Computed values

underdense amorphous InGaZnO4 of density 4.75 g/cm³, O atom (bonded to 4 In; 3.87 Å from the defect) at interstitial H (charge +1; as a hydroxyl; nearest metals In at 2.6 Å, In at 2.6 Å, In at 3.0 Å, Ga at 3.0 Å and Zn at 3.3 Å) | r2SCAN (remark: such values missed their lab check; a learned potential made the glass) | C_Q (e²qQ/h) of ¹⁷O: 2.23 MHz | quadrupolar asymmetry parameter η_Q: 0.46
amorphous In-Ga-Zn oxide (In:Ga:Zn = 4:1:1), O atom (bonded to 3 In and 1 Zn; 3.97 Å from the defect) at an O vacancy (charge +2; the missing O was bonded to 2 In, 1 Ga and 1 Zn; nearest metals Ga at 2.3 Å, In at 2.3 Å, In at 2.5 Å, Zn at 2.7 Å and In at 3.6 Å) | HSE06 on r²SCAN geometries (remark: such values missed their lab check; a learned potential made the glass; includes a lasting rearrangement of the glass) | C_Q (e²qQ/h) of ¹⁷O: 1.46 MHz